DFT results

B2AsN [P-4m2] was studied in r2SCAN, where its mixing enthalpy with respect to F-43m BN and F-43m BAs equals 762.3 meV per atom.